Calculated properties

Compound & Functional & Remark & Migration energy of the Fe–vacancy pair on Cu sites [eV] \\
\hline
intragranular diffusion of Fe in bulk Cu & r²SCAN & this method missed its lab check & 0.79 \\